DFT results

[transition-state theory on rev-vdW-DF2//r2SCAN+rVV10 (no better than guessing on published processes)] uncovered Mo(110) vs. NH2/NH-terminated amorphous Si3N4 (4.3 and 4.3 per nm² respectively), initial uptake of MoCl5 after the inhibitor aniline (100 Pa; a layer with a one-molecule gap in each cell wherever it stays), precursor partial pressure 10 Pa (remark: this method missed its lab check on sticking probabilities; first steps on ideal surfaces, not a film's selectivity; one patch of a glass that a learned potential made; the limits are for a further step that takes 1 s or no time; the slab has a lower form; this approach missed its lab check on selectivity; uptake on Mo(110) may be too high; uptake on Si3N4 may be too high): lower limit of log10 of the uptake rate on Mo(110) over that on Si3N4 (550 °C) = 0.4, upper limit of log10 of the uptake rate on Mo(110) over that on Si3N4 (550 °C) = 1.4